Computed values

According to r2SCAN+rVV10, 2H-CrS2 (P6_3/mmc) has an electron band mass of 4.40 m_0.
According to DFT (r2SCAN), Ac2ONF (P3m1) has an electron band mass of 0.35 m_0.
At the r2SCAN+rVV10 level, C8H12O8Si (P-42_1c) shows an electron band mass of 2.60 m_0.
At the DFT (r2SCAN) level, Li4SrN2 (lithium strontium nitride) (I4_1/amd) shows an electron band mass of 0.31 m_0.
According to DFT (r2SCAN), Y4O4Se3 (Amm2) has an electron band mass of 0.23 m_0.
According to r2SCAN+rVV10, C6H6O4 (P2_1/m) has an electron band mass of 5.30 m_0.
At the r2SCAN+rVV10 level, Li2CaHfCl8 (lithium calcium hafnium chloride) (P-1) shows an electron band mass of 2.10 m_0.
At the DFT (r2SCAN) level, AuCm3O6 (P-1) shows an electron band mass of 1.90 m_0.